At the LC-ωPBE-D3(BJ)/SMD//B3LYP-D4 level, the Si–O cleavage reaction Si(CH$_3$)(OH)$_2$–OSi(OH)$_3$ + HF$_2$⁻ + NH$_4$⁺ in water (cluster model of low-κ OSG) (microsolvated by 3 additional H2O, c(preassociated etchant) = 1 mol/L, associative path) (remark: this method missed its lab check) shows a ΔG‡(25 °C, largest rise from reactants or any earlier minimum) of 57.6 kJ mol⁻¹ and a per-bond log10 TST rate (rate in s⁻¹) for 1 M preassociated etchant at T = 25 °C of 2.7.